Simulation summary

vacuum-separated Hf0.5Zr0.5O2 (100) slab containing 8 cation planes and constructed from the tetragonal structure (space group P42/nmc), indices defined for lattice constants 3.6, 3.6, 5.2 Å, hafnium and zirconium occupying alternate planes, double-sided adsorption with 2 H2O per side in a 37 Å² cell / PBEsol on r2SCAN+rVV10 geometries (remark: the same calculation in r2SCAN+rVV10 missed its lab check; the bare film is only metastable) / E_ads per H2O on the clean slab (negative if exothermic) -1.695 eV
a free-standing (011) film of 8 cation layers cut from polar orthorhombic (Pca21) HfO2, polar axis c, with 1 NH3 taken up on each face per 37 Å² cell / r2SCAN+rVV10 (remark: not checked against measurements; includes the effect of the field from its faces' net charge; the bare film is only metastable; it may have no barrier to the lower form; only metastable) / E_ads per NH3 on the clean slab (negative if exothermic) -1.509 eV
free-standing ZrO2 slab (parent phase: antipolar orthorhombic Pbca, orientation: (001), cation layers: 6), 5 adsorbed H2O per face per 53 Å² surface unit cell, indices based on a 10.1 × 5.3 × 5.1 Å unit cell / r2SCAN on r2SCAN+rVV10 geometries (remark: the same calculation in r2SCAN+rVV10 missed its lab check; the bare film is only metastable) / E_ads per H2O on the clean slab (negative if exothermic) -1.436 eV